We ran r²SCAN shifted to the HSE06 gap on lanthanum fluorosulfide (LaSF) in Pnma and found that its n (E ∥ a, λ = 589 nm) is 2.17, its refractive index along the b axis at 589 nm is 2.09 and its RI at 589 nm (along c) is 2.23. Experimentally, LaSF (tetragonal, PbFCl type, P4/nmm) has a refractive index of 2.06 (least principal value, immersion).